DFT results

At the r2SCAN level, TaNbMoMn in F-43m shows a theoretical Eg^SOC of 0.00 eV.

At the r2SCAN level, In₂Ni₂PtSc₅ in P4/mbm, no. 127 shows a real part of the dielectric function at 633 nm of -0.68 and an absorptive part ε2 of the complex permittivity for 633 nm light of 16.